Computed values

## amorphous InGaZnO4, Ga atom (bonded to 4 O; 2.56 Å from the defect) at interstitial H (charge -1; as a hydroxyl; nearest metals Zn at 2.5 Å, Ga at 2.6 Å, Ga at 2.6 Å, Zn at 2.7 Å and In at 3.0 Å)
DFT-r2SCAN results
remark: not checked against measurements; a learned potential made the glass; it may ionize in a larger cell; metals trap two of the electrons, and in HSE06 such forms are almost never as stable as charge +1; includes a lasting rearrangement of the glass; without the cell's charged background, about 0.2 eV higher per unit of positive charge; with the core hole its sign may differ
Ga 1s binding energy shift in the initial-state approximation, relative to the Ga mean in the pristine film: 0.29 eV
Ga 1s BE shift (initial state only, same atom, defective minus pristine): 0.76 eV